Simulation summary

Pt$_3$Ti$_2$S$_5$Se$_5$ [P3m1] | rev-vdW-DF2 | volume per atom 20.1 Å³/atom
Fe$_2$Pb$_2$NaN$_3$ [C2/c] | PET-OMat-S (machine-learned potential) | volume per atom 19.9 Å³/atom